{"formula": "InP", "case": "H–vacancy defect pair (H_i–V_P), charge +1, spin 1/2, about Cs symmetry, nucleus: P with 4 In at 2.55 to 2.56 Å, 6.46 Å from the atom with the most spin, mean of 2 alike", "xc": "r2SCAN on HSE06 geometries", "remark": "this charge is never the stable one; the isotropic part lacks core polarization", "isotropic hfcc a(³¹P) [MHz]": 45.4, "b(³¹P) (A∥ = a + 2b) [MHz]": 5.19}
{"formula": "GaP", "case": "H–Mg defect pair (H_i–Mg_Ga), charge -1, spin 1/2, about Cs symmetry, nucleus: P with 1 H at 1.55 Å, 3 Ga at 2.34 to 2.49 Å and 1 Mg at 2.49 Å, 2.49 Å from the atom with the most spin", "xc": "hybrid DFT (HSE06)", "remark": "this charge is never the stable one; the isotropic part lacks core polarization", "isotropic hfcc a(³¹P) [MHz]": 506, "b(³¹P) (A∥ = a + 2b) [MHz]": -28.5}